Computed values

Ti4Ni5Ga (space group P4/mmm) by LDA (remark: doubtful: it includes the strain energy of another functional's geometry) → ΔHf -0.40 eV atom⁻¹
Cs2MnF4 (space group I4/mmm) by r2SCAN → ΔHf -3.00 eV atom⁻¹
Sc5AsTe4 (space group Immm) by LDA (remark: doubtful: it includes the strain energy of another functional's geometry) → ΔHf -1.24 eV atom⁻¹
Ba2Bi2O7 (space group C2/m) by WC (remark: doubtful: it includes the strain energy of another functional's geometry) → ΔHf -1.53 eV atom⁻¹
InHSe (space group P-1) by BEEF-vdW → ΔHf -0.35 eV atom⁻¹
CdZn3Se2Te2 (space group Pmm2) by PET-OMat-S+D3(BJ) (machine-learned potential) → ΔHf -0.48 eV atom⁻¹
CaPbSn2O6 (space group Fm-3m) by r2SCAN+rVV10 (remark: doubtful: it includes the strain energy of another functional's geometry) → ΔHf -2.04 eV atom⁻¹
Si3C2 (space group I-4m2) by SevenNet-0 (machine-learned potential) (remark: doubtful: it relaxed to a cell whose proportions differ from the given one's by over 8%) → ΔHf 0.47 eV atom⁻¹
Hf3ZrO8 (space group Pmmm) by PBEsol → ΔHf -3.59 eV atom⁻¹
Ti4WCo (space group Cmmm) by PBEsol → ΔHf -0.09 eV atom⁻¹
LaInGa (space group P63/mmc) by PET-OMAD-S (machine-learned potential) → ΔHf -0.52 eV atom⁻¹
W2HfS5Te (space group Cm) by rev-vdW-DF2 → ΔHf -0.94 eV atom⁻¹
Al3B4P5As2 (space group Imm2) by r2SCAN → ΔHf -0.31 eV atom⁻¹
Mg3Be2Se4Te (space group Imm2) by r2SCAN → ΔHf -1.09 eV atom⁻¹
CoNiFe6 (space group Cmmm) by HSE06 (remark: doubtful: it includes the strain energy of another functional's geometry) → ΔHf -0.04 eV atom⁻¹
BaPdBN (space group P4/nmm) by LDA (remark: doubtful: it includes the strain energy of another functional's geometry) → ΔHf -0.91 eV atom⁻¹
Ba2Cd2Sb2O (space group I4/mmm) by r2SCAN → ΔHf -1.11 eV atom⁻¹
SnReSSe3 (space group Pm) by r2SCAN+rVV10 → ΔHf -0.30 eV atom⁻¹
MnCoHfSi2 (space group I-4m2) by r2SCAN → ΔHf -0.50 eV atom⁻¹
BaAg2P2 (space group I4/mmm) by SOGGA → ΔHf -0.49 eV atom⁻¹
YHf2NbO8 (space group I-4m2) by BLYP (remark: doubtful: it includes the strain energy of another functional's geometry) → ΔHf -3.18 eV atom⁻¹
NaBaCdSb (space group P4/nmm) by HSE06 → ΔHf -0.45 eV atom⁻¹
In2S2Te (space group Immm) by PBEsol → ΔHf -0.37 eV atom⁻¹
ZnSbP (space group P3m1) by rVV10 → ΔHf 0.12 eV atom⁻¹
TiV4 (space group Fmmm) by RPA@r2SCAN (remark: doubtful: it includes the strain energy of another functional's geometry) → ΔHf 0.08 eV atom⁻¹
Rb5AgAs2 (space group R-3m) by PBEsol+D3(BJ) → ΔHf -0.35 eV atom⁻¹
Cs4MgCdSn2 (space group C2/m), C2/m ordering, 33% unlike pairs by r2SCAN → ΔHf -0.28 eV atom⁻¹
Pb6S2SeTe3 (space group Pmmm) by PBEsol → ΔHf -0.39 eV atom⁻¹
TiReS4 (space group P-3m1) by r2SCAN+rVV10 (remark: doubtful: it includes the strain energy of another functional's geometry) → ΔHf -0.91 eV atom⁻¹
Zr2MoGe2 (space group P4/mbm) by rMS-RPBEl → ΔHf -0.75 eV atom⁻¹
Na4Al3Ge (space group Pmm2) by AM05 (remark: doubtful: it includes the strain energy of another functional's geometry) → ΔHf 0.16 eV atom⁻¹
CuCdAlO3 (space group Cm) by r2SCAN → ΔHf -1.78 eV atom⁻¹